Computed values

[HSE06 (partly with r²SCAN force constants) + T-matrix and Boltzmann transport] 3C-SiC (F-43m), Ni on Si's site, charge +2, no free-carrier scattering, 1e20 defects/cm³ (remark: the same calculation in r2SCAN missed its lab check on dopants that give free carriers; the defect's scattering is probably a little low; from a small supercell, whose images affect the defect strongly): average inverse relaxation time for phonon-defect scattering at 2 THz (force-constant change ΔK only) = 0.16 ns⁻¹, average inverse relaxation time for phonon-defect scattering at 3 THz (force-constant change ΔK only) = 0.82 ns⁻¹, average inverse relaxation time for phonon-defect scattering at 4 THz (force-constant change ΔK only) = 2.6 ns⁻¹, average inverse relaxation time for phonon-defect scattering at 6 THz (force-constant change ΔK only) = 12 ns⁻¹, average inverse relaxation time for phonon-defect scattering at 8 THz (force-constant change ΔK only) = 84 ns⁻¹, average inverse relaxation time for phonon-defect scattering at 12 THz (force-constant change ΔK only) = 70 ns⁻¹